Simulation summary

r2SCAN meta-GGA gives the vacancy-carbon pair (V_Si–C_Si) in c-elemental silicon (in its lowest form at each charge) (remark: the spin is unsure) a minimum principal component of the elastic dipole tensor for q = 0 (positive = expansive) of -31.2 eV, a median of the three elastic dipole tensor eigenvalues for the defect with charge 0 (positive when the crystal tends to expand) of -16.1 eV and an elastic dipole tensor, max. principal value (q = 0, > 0 for expansion) of -4.7 eV.
DFT (PBEsol) gives polar o-phase (Pca21) Hf0.5Zr0.5O2 containing uncompensated O vacancies at a site concentration of 3.12% (stress-free, one quasi-random Hf16Zr16O62 cell, uniform polarization reversal through the tetragonal structure) (remark: the same calculation in r2SCAN+rVV10 missed its lab check; real films switch at far lower fields) an intrinsic coercive field from max. dE/dP along the path, forward switching of 14.8 MV/cm and a theoretical intrinsic coercivity from the steepest slope of the polarization-reversal path, backward of 14.7 MV/cm.
harmonic transition-state theory on r2SCAN+rVV10//rev-vdW-DF2 predicts that the reaction CHOH* → CH* + OH* on Pt(111) (remark: the same calculation in rev-vdW-DF2 missed its lab check on barriers) has a log10 k_f(200 °C) in s⁻¹ of 2.6, a log10 k_f(300 °C) in s⁻¹ of 4.5, a log10 k_f(400 °C) in s⁻¹ of 5.8 and a lg(k_rev/s⁻¹) at 300 °C, site-normalised, unit coverages of 4.5.
ωB97M-V/SMD//B3LYP-D4 predicts that the aqueous oxidation of the Si-Si bond of Si(OH)2F-SiH3 (a cluster model of silicon) by H2O2 (3 further explicit waters, etchant at 1 mol/L, multistep oxidation) (remark: this method missed its lab check) has a ΔG‡ component at 25 °C from the electronic energy in vacuum of 3.0 kJ mol⁻¹, an implicit-solvent correction to the activation free energy at 25 °C of 20.6 kJ mol⁻¹, a ΔZPE‡ at 25 °C of 3.7 kJ mol⁻¹, a thermal enthalpy contribution to ΔG‡ at 25 °C of -3.2 kJ mol⁻¹ and an entropy term (-TΔS) of the free energy barrier at 25 °C of 58.1 kJ mol⁻¹.
r2SCAN-D4//ωB97X-D3(BJ) gives gaseous SeI⁺ (triplet, cation of: selenium monoiodide) (remark: the singlet is spin-contaminated, so the true gap is probably about twice this) an E_el(S = 0) − E_el(S = 1) of 0.26 eV.
transition-state theory on r2SCAN+rVV10 gives the reaction O-H* + Ru(acac)2(CO)2 → O-Ru(acac)(CO)2* + Hacac (Ru(acac)2(CO)2 = bis(acetylacetonato)dicarbonylruthenium) on OH-covered Cu2O(100) (5.6 bridging OH per nm²), a model for native Cu oxide (1.43 nm² cell, gas at 10 Pa) (remark: this method missed its lab check on sticking probabilities; a higher saddle may lie on the way; an unconfirmed saddle; from a constrained structure, not a true saddle) a log10 of the net rate per site in s⁻¹ at 150 °C, ignoring competing reactions of -5.2, a log10 of the net rate per site in s⁻¹ at 250 °C, ignoring competing reactions of -5.0, a log10 of the net rate per site in s⁻¹ at 350 °C, ignoring competing reactions of -4.8 and a log10 of the net rate per site in s⁻¹ at 450 °C, ignoring competing reactions of -4.6.
r2SCAN+rVV10 predicts that the 6-cation-layer free-standing (10-10) slab of hexagonal wurtzite ZnO (P63mc) (2×1 cell, with 3 HF taken up on each face per 34 Å² cell) (remark: not checked against measurements) has an average bond length of surface F bonded to 1 cation of 1.95 angstrom, a Bader charge averaged over surface F atoms with 1 cation–F bond of -0.77 e, a ⟨M–F⟩ bond length of 2-coordinated surface F atoms of 2.01 angstrom, an average Bader charge of surface F_2c of -0.77 e, a ⟨M–F⟩ bond length of 3-coordinated surface F atoms of 2.02 angstrom and an average Bader charge of surface F_3c of -0.77 e.
r2SCAN+rVV10 predicts that Mg-Si co-doped h-BN-like GaN (16.7% Mg, 16.7% Si of cation sites), constrained to be planar (stress-free, one quasi-random Ga32Mg8Si8N48 cell) (remark: not checked against measurements) has an energy above the wurtzite phase of 424.7 meV per formula unit.
r2SCAN meta-GGA gives the coincidence interface of Cu(111) with W(110) (matched at 10:8 surface cells, rotated by 5.3°, W strained by -0.3% and -2.3%) (remark: an idealized interface) a smallest cross-interface Cu-W distance of 2.62 angstrom.
HSE06 on r2SCAN geometries predicts that an O atom (bonded to 1 In, 1 Ga and 2 Zn; 3.29 Å from the defect) at an O vacancy holding two H (charge +2; as one H on metal and a hydroxyl; the missing O was bonded to 2 Ga and 1 Zn; nearest metals Ga at 1.8 Å, Ga at 1.9 Å, Zn at 2.5 Å, Zn at 3.9 Å and Ga at 3.9 Å) in amorphous form of InGaZnO4 (remark: such values missed their lab check; a learned potential made the glass) has a C_Q (e²qQ/h) of ¹⁷O of 3.94 MHz.
LAK on r2SCAN geometries gives an O atom (bonded to 2 In and 1 Ga at 1.84 to 2.13 Å) in a-In–Ga–Zn–O with cation ratio In:Ga:Zn = 2:2:1 (defect-free, quenched sample 4) (remark: such values missed their lab check; a learned potential made the glass) a C_Q (e²qQ/h) of ¹⁷O of 3.73 MHz.
HISS + transition-state theory with a kT/h prefactor gives a dangling-bond center As2O≡In• near the interface between HfO2 and an In-terminated InAs(001) substrate (0.3 Å into the InAs from interface 1, the upper cation-terminated (001) face of InAs against HfO2, total charge 0, reaction: In• + HF → In-F + H) (remark: one path at one site in one model; the released atom ends up bonded, not free; not checked against measurements) a log10(k_rev/s⁻¹) with zero-point energy correction at 125 °C of 2.0 and a log10(k_rev/s⁻¹) with zero-point energy correction at 400 °C of 6.7.